Computed values

1. hexagonal Al2Nb(21-30) surface [#194]: DFT (r2SCAN) surface energy γ 1.59 J m⁻²